Calculated properties

Compound  System  Functional  Remark  Binding energy Eb of the aluminum 2p3/2 level with respect to the vacuum level of the surface without adsorbates (calibrated to one measured line) [eV]
clean amorphous Al2O3  surface Al atom (bonded to 4 O; 2.2 Å below the adsorbate-free surface's top heavy atom) beside intact adsorbed pyridine, surface coverage 0.90 nm⁻²  r²SCAN ΔSCF on r²SCAN+rVV10 geometries  one small patch, and a learned potential made the glass; its calibration, in a metal, may not carry over; a bond of the surface opens  80.37